Simulation summary

crystal  space group  method  result
Sr3Mg4Au4  Immm  DFT (r2SCAN)  electrons per atom (filled shells, Au 5d) 9.9; band centre from the Fermi level (filled shells, Au 5d) -4.90 eV
brannerite-type magnesium metavanadate  -  DFT (r2SCAN)  mean Bader basin volume (Mg) 5.0 Å³; mean Bader basin volume (V) 6.7 Å³; mean Bader basin volume (O) 13.8 Å³